First-principles data

- (111)-oriented TiSi contact on (001)-oriented silicon, with tin substituted for silicon at the interface, 1.12×10¹⁴/cm²: r2SCAN (remark: an idealized interface; this method failed its lab check) n-type SBH 0.37 eV, Schottky barrier height for holes 0.41 eV
- Co(0001) on a berlinite-type GaPO4(01−12) substrate: r2SCAN+rVV10 with HSE06 band edges n-type Schottky barrier height 3.03 eV